Simulation summary

r²SCAN predicts that orthorhombic Ag2Au7Ge2 (Immm) has an enthalpy of formation of 0.05 eV per atom.